First-principles data

## TlSe-type thallium monosulfide
vdW-DF-cx results
formation energy: -0.24 eV per atom
measured: formation enthalpy = -52.72 kJ/mol (298 K)

## stibnite antimony trisulfide (Pnma, orthorhombic), cell and ions relaxed in r2SCAN+rVV10
r2SCAN+rVV10 with independent particles and HSE06's gap results
electronic permittivity: 11.4
measured: electronic permittivity = 7.2 (in the basal plane, 320 K, infrared reflectance)